Within r2SCAN, a (010) slab of Sr₂Ag₃Au in Cm (outermost layer Sr₂Ag₃Au, subsurface Sr₂Ag₃Au) is found to have a work function Φ of 3.21 eV.